Calculated properties

PET-OMAD-S (machine-learned potential) gives C4 Nb2 Ti1 W1 in R3m a bulk modulus B of 284 GPa.
HSE gives a neutral Pb-on-Se antisite (site 2 of 2) in ordered PbS0.625Se0.375 in P-1 (32-atom supercell) (remark: doubtful: the run may have ended in a false, metastable or unconverged electronic or spin state) a calculated E_gap (HOMO-LUMO) of 0.000 eV.
r2SCAN+D3(BJ)-ATM gives Mg6 Pd5 Sn1(001) in Immm (13.3 Å thick) a WF of 4.06 eV.
HSE06+D3(BJ) gives a neutral Hf-on-Zr antisite (site 1 of 2) in ordered Hf0.5Zr0.5Se1.25Te0.75 in P3m1 (36-atom host supercell, chemical potentials taken from the elemental phases) (remark: doubtful: it includes the strain energy of another functional's geometry) a ΔE_f of 0.13 eV.
r2SCAN+D3(BJ)-ATM gives Al substituting for Zn in Y2Rh2Zn in Immm (16.7% Al) a D(E) averaged from about 0.4 eV below to about 0.4 eV above E_F of 0.487 states/eV per atom.
r2SCAN+D3(BJ) gives a substitutional Se impurity at the S site (site 2 of 4) in Mo1 Nb2 S8 V1 in P-6m2 (1/24 substitution) an a of 3.263 Å, a lattice parameter c of 24.44 Å, an average nearest-neighbor distance at the 3-coordinate dopant site of 2.539 Å and a ΔV_atom/V_atom of 0.664 %.
WC predicts that Ca2 Mg1 Pd2 in Immm has a D(E) averaged from about 0.2 eV below to about 0.2 eV above E_F of 0.424 states/eV per atom.
r²SCAN predicts that a neutral vacant Hf site in Hf1 Ni5 Sc4 in P4/mmm (40-atom host supercell, chemical potentials taken from the elemental phases) has a ΔE_f of 2.83 eV.
r²SCAN gives K2Li2RhO4 in C2/m an a of 11.66 Å, a b lattice parameter of 3.232 Å, a lattice parameter c of 5.962 Å and a β angle of the conventional unit cell of 108.7 degrees.
SG4 gives Ag4 Ba1 Pd2 in I4/mmm (remark: doubtful: it includes the strain energy of another functional's geometry) an enthalpy of formation of -0.14 eV atom⁻¹.
MACE-MPA-0 (machine-learned potential) gives Sn substituting for V in Sr2VN3 in C2/c (1 in 4) a substitutional energy of 4.33 eV.
HSE predicts that ordered CdS0.6Se0.2Te0.2(010) in Imm2 (4.3 Å thick) has a γ_surf of 0.26 J m⁻².
EAM (force field) predicts that Mo2 Ta2 W1 in Fmm2 has a bulk modulus B of 246 GPa.
HISS predicts that K2 Pd1 S2(100) in Immm (10.8 Å thick) has an electron affinity of 2.05 eV.
HSE predicts that Ag1 Al5 Ni4(110) in P4/mmm (4.1 Å thick) (remark: doubtful: it includes the strain energy of another functional's geometry) has a γ_surf of 1.57 J m⁻².
r²SCAN predicts that a substitutional H impurity at the O site (next to 1 Sn and 2 Ti) in O4 Sn2 Ti1 in P42/mbc (1/16 substitution) has a lattice parameter c of 5.929 Å, an average nearest-neighbor distance at the 3-coordinate dopant site of 2.158 Å and a ΔV_atom/V_atom of 0.246 %.